Within r²SCAN+rVV10, Ni3CuGe3Si (Pm) is found to have a bulk elastic modulus of 139 GPa.
Within r²SCAN+rVV10, Sc(AsF6)F2 (P-1) is found to have a heat of formation of -3.1 eV atom⁻¹.